Calculated properties

According to r2SCAN, Sc3Ga5O12 (Cm) has a density ρ of 4.89 g cm⁻³, an energy relative to competing phases of 11 meV/atom and an E_coh per atom of 5.76 eV/atom.
According to r2SCAN, copper zinc aluminum sulfide (CuZn2AlS4) (I-42m) has a theoretical band-gap energy of 2.19 eV.
At the r2SCAN+rVV10 level, Pb2BrClF2 (P4mm) shows a density ρ of 7.47 g cm⁻³, an energy relative to competing phases of 3 meV/atom and an E_coh per atom of 3.78 eV/atom.
At the r2SCAN level, Al2GeO5 (Cmcm) shows a formation enthalpy of -2.70 eV/atom.
At the r2SCAN level, SrLaNiRuO6 (Pc) shows an elastic shear modulus of 71 GPa and an elastic modulus of 186 GPa.
According to r2SCAN, MgNi6Ga6 intermetallic (P6/mmm) (remark: the magnetic order is undecided) has a magnetization M of 0.05 μB per atom.
According to r2SCAN, the F_i defect in wolframite-type scandium niobate (remark: with the framework broken) has a binding energy of a single interstitial F atom of -0.15 eV.
According to r2SCAN+rVV10, ThBi (Pm-3m) has a V/N of 30.4 Å^3/atom.
At the HSE06 level, vacancy-ordered double perovskite Rb2SnBr6 (Fm-3m) shows a theoretical smallest direct gap of 2.24 eV.
At the r2SCAN+rVV10 level, gallium aluminum nitride (GaAl2N3) (Cm) shows a density ρ of 4.29 g cm⁻³, an energy relative to competing phases of 6 meV/atom and an E_coh per atom of 5.50 eV/atom.
At the r2SCAN level, the (101) surface of Sn2Be2As3P (C2) shows a surface energy γ of 0.89 J m⁻².
According to r2SCAN, MnFeGa2 intermetallic (Pmmm) has a mean specific surface energy of the Wulff polyhedron of 1.23 J m⁻², an ECS flatness of 1, an elongation ratio of the Wulff shape of 1.08, a degree of sphericity of the equilibrium crystal habit of 0.89 and an E_f of a 5 nm nanoparticle of -0.030 eV/atom.